{"compound": "Cu2CeNa2S4", "space_group": "C2/m, #12", "method": "DFT (r2SCAN)", "mean Bader basin volume (Na) [Å³]": 10.0, "mean Bader basin volume (Ce) [Å³]": 17.9, "mean Bader basin volume (Cu) [Å³]": 13.0, "mean Bader basin volume (S) [Å³]": 29.5}